Computed values

dissociation of BOC(CF3)(CHC(CF3)(O))* into hfac* and B* on Ru(0001), hfac: hexafluoroacetylacetonate
functional: rev-vdW-DF2
remark: the barrier may be too low, as DFT didn't follow the whole path
B-O bond length in the transition state (breaking bond): 2.00 Å
magnitude of the TS imaginary frequency with the slab atoms held fixed: 123 cm-1
net Bader charge on the adsorbate in the activated complex: -1.23 e
zero-point energy correction to the forward activation energy: -0.04 eV

the reaction BO* → B* + O* on Mo(111)
functional: rev-vdW-DF2
B-O bond length in the transition state (breaking bond): 2.21 Å
magnitude of the TS imaginary frequency with the slab atoms held fixed: 31 cm-1
net Bader charge on the adsorbate in the activated complex: -1.61 e
zero-point energy correction to the forward activation energy: -0.03 eV